Simulation summary

Ta$_{3}$NbV (C2/m) / r2SCAN / density of states within about 0.4 eV of the Fermi level: 1.353 states/eV per atom